First-principles data

We ran HSE06-D3(BJ)//r²SCAN+rVV10 with a ωB97M-V cluster correction on the etch step (*O)2Si(OH)2 + H2O(g) → (*O)Si(OH)3 + *OH (H2O breaking the Si-O back bond, with a neighbouring group of the surface as the proton's relay; once the site has reacted with 1 H2O) on amorphous SiO2 with a surface OH density of 4.1 nm⁻² (Si center with Si-O distances of 1.61, 1.63, 1.63 and 1.63 Å before reaction, 1.63 Å bond cleaved, 1.45 nm² simulation cell) (remark: r2SCAN+rVV10 missed its lab check on barriers; one patch of a glass that a learned potential made; one site of one small amorphous model; the surface is metastable, as it has a lower form) and found that its activation energy Ea with respect to the adsorbed reactant state is 2.05 eV, its E(TS) − E(separated reactants) is 1.35 eV and its ΔE‡_rev is 1.59 eV.
When the reaction SiH2Cl2(g) → SiH2Cl* + Cl* (dissociative adsorption; SiH2Cl goes to the Si rest atom and Cl to the Si adatom) at an adatom and the nearest rest atom (bare Si and bare Si) on clean Si(111)-2×2 with adatoms (1.54 nm² cell) is calculated with RPBE//r²SCAN+rVV10 (remark: r2SCAN+rVV10 missed its lab check on barriers), the energy barrier measured from the adsorbed state is 0.46 eV, the apparent activation energy (TS relative to the separated reactants) is 0.64 eV, the backward reaction barrier is 2.03 eV and the energetic span of the reaction path (largest rise from any state to a later one) is 0.64 eV.